Computed values

According to optB88-vdW, the (10-10) surface plane of trigonal Hf1 N3 Zr2 in P-3m1, trigonal (5.6 Å thick layer) has a N(E) within ~0.2 eV of EF of 0.506 states/eV per atom.